Within r2SCAN+D4, Cl3 H5 Si2 (space group P1) is found to have a signed distance to the hull of all other phases (positive above) of 1 meV/atom. Cs7 F11 Mn2 (space group Cmmm) was studied in r2SCAN+U, where its signed distance to the hull of all other phases (positive above) equals 51 meV/atom. IrTe2I (space group Pca21) was studied in r2SCAN+D4, where its signed distance to the hull of all other phases (positive above) equals -60 meV/atom. Within r2SCAN+rVV10, Cl2 F2 Th1 (space group C2/m) is found to have a signed distance to the hull of all other phases (positive above) of 30 meV/atom. Within r2SCAN+rVV10, Cl1 I3 Pt1 (space group Cc) is found to have a signed distance to the hull of all other phases (positive above) of 23 meV/atom. Within r2SCAN+rVV10, I1 Na1 O2 Rb6 (space group Fm-3m) is found to have a signed distance to the hull of all other phases (positive above) of 115 meV/atom. Within r2SCAN+rVV10, Mo2 Pb1 S6 Sn1 (space group P1) is found to have a signed distance to the hull of all other phases (positive above) of 28 meV/atom. Within r2SCAN+rVV10, In2 S6 Zn3 (space group P3m1) is found to have a signed distance to the hull of all other phases (positive above) of 81 meV/atom and a cohesive energy Ec of 3.42 eV per atom. Within r2SCAN, AcCuSn (space group I41md) is found to have a signed distance to the hull of all other phases (positive above) of 37 meV/atom and a density of states at the Fermi level of 0.72 per eV per atom. Cr2 Cu1 O6 V1 (space group R3) was studied in r2SCAN, where its signed distance to the hull of all other phases (positive above) equals 75 meV/atom. MnCrTiO4 (space group P41) was studied in r2SCAN+U, where its signed distance to the hull of all other phases (positive above) equals 9 meV/atom. Within r2SCAN, Ba₂FeMoO₆ (barium iron molybdenum oxide) (space group P4/mmm) is found to have a signed distance to the hull of all other phases (positive above) of 34 meV/atom and a density of states at the Fermi level of 0.18 per eV per atom. Co2Sc3F15 (space group Pm) was studied in r2SCAN+U, where its signed distance to the hull of all other phases (positive above) equals 25 meV/atom. Within r2SCAN, NaCaScO3 (space group C2/m) is found to have a signed distance to the hull of all other phases (positive above) of 19 meV/atom. Within r2SCAN+D4, Cl2 H2 O5 (space group P1) is found to have a signed distance to the hull of all other phases (positive above) of 175 meV/atom. Within r2SCAN+rVV10, LaZnNS (space group R3m) is found to have a signed distance to the hull of all other phases (positive above) of 27 meV/atom. Within r2SCAN, Al1 Co4 Sc3 (space group I4/mmm) is found to have a signed distance to the hull of all other phases (positive above) of 30 meV/atom and a density of states at the Fermi level of 0.29 per eV per atom. Within r2SCAN+rVV10, N1 Se1 Ta1 (space group Pmmn) is found to have a signed distance to the hull of all other phases (positive above) of 71 meV/atom. Within PBE, B1 C3 Sc1 (space group Pbam) is found to have a signed distance to the hull of all other phases (positive above) of 95 meV/atom and a cohesive energy Ec of 7.06 eV per atom. Hf3 N5 Sc1 (space group Cm) was studied in r2SCAN+rVV10, where its signed distance to the hull of all other phases (positive above) equals 13 meV/atom and its cohesive energy Ec equals 7.40 eV per atom. Within r2SCAN, Fe1 Mn1 O6 Ta1 (space group P-42₁m) is found to have a signed distance to the hull of all other phases (positive above) of 29 meV/atom. ordered ZrI₁.₅Br₀.₅ (space group Cm) was studied in r2SCAN+rVV10, where its signed distance to the hull of all other phases (positive above) equals 20 meV/atom. Within r2SCAN+rVV10, Ag1 Ba1 Te3 Y1 (space group Cmcm) is found to have a signed distance to the hull of all other phases (positive above) of -32 meV/atom. Within r2SCAN, BaMnCuAs2 (space group I-4m2) is found to have a signed distance to the hull of all other phases (positive above) of 4 meV/atom and a density of states at the Fermi level of 0.25 per eV per atom.